At the DFT-r2SCAN level, the (001) surface of H1 Li4 P1 in I4_1/a (film 6.0 angstroms in thickness) shows an E_vac − E_CBM of 1.52 eV.

According to DFT-PBEsol, SnSiGe4N8 in Pm has a bulk elastic modulus of 139 GPa.